cubic TiV2 (space group Fd-3m), -1.5% uniaxial strain along [111] by MS2 -> DOS within ~0.2 eV of EF 2.663 states/eV per atom
rutile VO2 (space group P42/mnm) by DFT (PBE) -> E_f -2.38 eV atom⁻¹ [experiment: formation enthalpy -713 kJ/mol (tetragonal)]
cubic Mo4InSe8 (space group F-43m) by DFT (PBEsol) -> mass per unit volume 6.950 g/cm³, mean nearest-neighbour distance 2.491 Å, a-axis length 10.26 Å, mean distance between the indium site and the 4 closest atoms 2.531 Å
hexagonal TiCoSi (space group P-62m), +1.5% uniaxial strain along [0001] by rSCAN -> calculated band-gap energy 0.00 eV